DFT results

an O vacancy with added 2 F near the interface of Al2O3 on cation-terminated In0.5Ga0.5As(001), 0.1 Å into the In0.5Ga0.5As from interface 1, the upper cation-terminated (001) face of In0.5Ga0.5As against Al2O3 / r²SCAN (remark: one site in one model; a nearby site is lower; a lower state of another sort isn't counted; not checked against measurements) / binding energy (positive if bound) relative to 2 separate atoms of interstitial F 4.3 Å into the amorphous Al2O3 (Fermi level at the VBM of In0.5Ga0.5As): 0.73 eV / binding energy (positive if bound) relative to 2 separate atoms of interstitial F 4.3 Å into the amorphous Al2O3 (Fermi level at mid-gap of In0.5Ga0.5As): 0.54 eV / binding energy (positive if bound) relative to 2 separate atoms of interstitial F 4.3 Å into the amorphous Al2O3 (Fermi level at the CBM of In0.5Ga0.5As): 0.35 eV